1. (100) TaMoN surface [P4/nmm, No. 129], 6.2 Å thin film: PBE density of states N(E) averaged over approximately E_F ± 0.2 eV 0.695 states/eV per atom
2. In3NAs2 [P3m1]: PBE density of states N(E) averaged over approximately E_F ± 0.2 eV 0.130 states/eV per atom
3. (111) NiAg₃ surface [Pm3̄m, No. 221], 6.8 Å thin film: PBE (remark: doubtful) density of states N(E) averaged over approximately E_F ± 0.2 eV 0.519 states/eV per atom
4. (001) B20 nickel monosilicide surface [P2₁3, No. 198], 4.5 Å thin film: PBEsol density of states N(E) averaged over approximately E_F ± 0.2 eV 0.407 states/eV per atom
5. (110) face-centered cubic tin surface, 3.4 Å thin film: r2SCAN (remark: doubtful) density of states N(E) averaged over approximately E_F ± 0.2 eV 0.606 states/eV per atom
6. titanium monosilicide (TiSi) [Cmmm, No. 65], (010) surface plane, 10.3 Å thin film: LDA (VWN) density of states N(E) averaged over approximately E_F ± 0.2 eV 0.747 states/eV per atom
7. MoReS₃Se [Pm, No. 6], ultrathin sheet, 3-layer: LDA density of states N(E) averaged over approximately E_F ± 0.2 eV 0.533 states/eV per atom
8. (010) Ta₃CN₂ surface [Amm2, No. 38], 18.4 Å thin film: RPBE density of states N(E) averaged over approximately E_F ± 0.2 eV 0.346 states/eV per atom